Calculated properties

With r²SCAN, we obtain for the (110) SrGeN2 surface in I-42d, #122 (6.0 Å film) an IP of 3.98 eV. With r2SCAN+D3(BJ)-ATM, we obtain for YGe2NbO6 in Amm2, #38 a V/N of 14.8 Å^3/atom. Calculations on the (100) RuIrO4 surface in I41md, #109 (9.5 Å film) with r2SCAN+rVV10 yield a surface energy γ of 1.95 J m⁻². Calculations on HfZrSSe3 in Cm, #8 with PET-OMat-S+D3(BJ) (machine-learned potential) yield a Hill-averaged shear modulus G_H of 27.13 GPa, an E_Hill of 65.73 GPa and a ν (Hill average) of 0.211. Calculations on La4Pt3Ni in Pmm2, #25 with WC yield a density of states within about 0.4 eV of the Fermi energy of 0.757 states/eV per atom. With LAK, we obtain for SrS2O in Aea2 a ΔE_f of -1.29 eV/atom. With r²SCAN, we obtain for V substituting for Zn in Cd2HgZnTe4 in Amm2 (1 in 4) a net spin magnetisation per cell of 3 Bohr magnetons and a largest single-site spin moment (m_max) of 2.678 Bohr magnetons. With GGA-PBEsol, we obtain for the (110) RuRhPt2Al4 surface in P4mm, #99 (4.3 Å film) a work function Φ of 4.99 eV.